{"compound": "orthorhombic AlCoNiPt", "space_group": "Pmmm", "system": "+2% uniaxial deformation along [001]", "method": "GGA-PBEsol", "magnetic moment per atom [μB/atom]": 0.45}